Simulation summary

Ca$_8$As$_5$Se in I-4, $\mathrm{Bi_{As}}$ (site 1 of 2), substituted fraction x = 1/10 by HSE06 -> DOS within ~0.4 eV of E$_F$ 0.344 states/eV per atom